Computed values

| Crystal | Case | Functional | Remark | Reaction energy E_rxn, non-interacting separate adsorbates [eV] |
|---|---|---|---|---|
| elementary step CNC(CH2)NC* → CH2CNC* + CN* on Ru(0001) at an O precoverage of 9.8 nm⁻² | simulation cell of 1.02 nm² in the surface plane | rev-vdW-DF2 | not checked against measurements | 1.12 |